DFT results

According to PBEsol, MoNi4 [I4/m] has a mean density of states in a window of roughly ±0.2 eV centred on EF of 1.018 states/eV per atom.
According to HSEsol, a 2D sheet of molybdenum(IV) selenide has a calculated Eg (direct) of 1.944 eV.